With r²SCANh, we obtain for magnesium palladium sulfide (Mg15PdS16) (Im-3m) a magnetic moment per atom of 0.00 Bohr magnetons per atom.